Simulation summary

r²SCAN predicts that the (010) surface of CoNiSi2 (Pmc21) (11.7 Å film) (remark: doubtful: it includes the strain energy of another functional's geometry) has a surface energy σ of 3.20 J/m^2.

AM05 gives the (11-20) surface of LiVO2 (R-3m) (4.1 Å film) a surface energy σ of 1.53 J/m^2.

PET-OMat-S (machine-learned potential) gives the (11-20) surface of CdHgTe2 (P3m1) (6.9 Å film) a surface energy σ of 0.13 J/m^2.

GGA-PBE predicts that a (101) slab of tetragonal Bi$_{2}$O$_{2}$Te (I4/mmm) (11.5 Å slab) has a surface energy σ of 0.36 J/m^2.

PET-OMat-S (machine-learned potential) gives the (11-20) surface of WTiC2 (R-3m) (4.6 Å film) a surface energy σ of 2.82 J/m^2.

SevenNet-0 (machine-learned potential) predicts that the (010) surface of HfZrO4 (P21/m) (5.4 Å film) has a surface energy σ of 1.47 J/m^2.

revPBE predicts that a (10-10) slab of trigonal TiTa$_{2}$C$_{3}$ (P-3m1) (10.9 Å slab) (remark: doubtful: it includes the strain energy of another functional's geometry) has a surface energy σ of 3.68 J/m^2.

PBE+D3 gives the (100) surface of β-Ga2O3 (C2/m) (12.1 Å film) (remark: doubtful: it includes the strain energy of another functional's geometry) a surface energy σ of 0.81 J/m^2.

GGA-PBE gives a (100) slab of orthorhombic PtIrO$_{4}$ (Cmmm) (9.7 Å slab) a surface energy σ of 0.91 J/m^2.

GGA-PBEsol gives a (110) slab of fcc Cu (7.6 Å slab) a surface energy σ of 1.91 J/m^2. In experiments on Cu (Fm-3m), the mean surface energy is 1.72 J/m² (polycrystal).

DFT-LDA predicts that a (11-20) slab of trigonal ZnMgO$_{2}$ (P3m1) (8.2 Å slab) (remark: doubtful: it includes the strain energy of another functional's geometry) has a surface energy σ of 1.43 J/m^2.

WC predicts that a (001) slab of FeSi-type CoSi (4.4 Å slab) (remark: doubtful: it includes the strain energy of another functional's geometry) has a surface energy σ of 2.34 J/m^2.

EAM (force field) gives a (110) slab of tetragonal CuAgTi$_{4}$ (P4/mmm) (6.2 Å slab) a surface energy σ of 1.37 J/m^2.

PBE+D3(BJ) predicts that a (010) slab of monoclinic SnGeSiN$_{4}$ (P2$_{1}$/m) (7.8 Å slab) (remark: doubtful: it includes the strain energy of another functional's geometry) has a surface energy σ of 1.97 J/m^2.

r²SCAN predicts that a (100) slab of monoclinic Ru$_{2}$GeSi (P2$_{1}$) (14.4 Å slab) has a surface energy σ of 1.94 J/m^2.

PET-OMat-S (machine-learned potential) predicts that a (110) slab of tetragonal NbTiHfN$_{3}$ (I4mm) (4.4 Å slab) has a surface energy σ of 1.06 J/m^2.

GGA-PBEsol predicts that a (110) slab of bcc Fe (17.7 Å slab) has a surface energy σ of 2.87 J/m^2. When Fe (Im-3m) is measured, the mean surface energy is 2 J/m².

GGA-PBEsol predicts that a (001) slab of cubic GdN (Fm-3m) (14.8 Å slab) has a surface energy σ of 1.00 J/m^2.

LAK gives a (001) slab of monoclinic Ag$_{2}$CO$_{3}$ (10.0 Å slab) (remark: doubtful: it includes the strain energy of another functional's geometry) a surface energy σ of 0.55 J/m^2.

DFT-LDA predicts that a (11-20) slab of rhombohedral AlGaNAs (R3m) (5.3 Å slab) (remark: doubtful: it includes the strain energy of another functional's geometry) has a surface energy σ of 0.74 J/m^2.

BLYP predicts that a (11-20) slab of hexagonal FeLiN (P6$_{3}$mc) (5.9 Å slab) (remark: doubtful: it includes the strain energy of another functional's geometry) has a surface energy σ of 1.44 J/m^2.

GGA-PBE gives the (001) surface of scheelite-type NaO4I (I41/a) (14.7 Å film) (remark: doubtful: it includes the strain energy of another functional's geometry) a surface energy σ of 0.08 J/m^2.

MEAM (force field) predicts that a (100) slab of orthorhombic FeNi (Pmmn) (3.8 Å slab) has a surface energy σ of 2.20 J/m^2.

rigid-ion Morse (force field) predicts that the (001) surface of Fe2TiO5 (Cmcm) (5.1 Å film) (remark: not the ground state) has a surface energy σ of 2.68 J/m^2.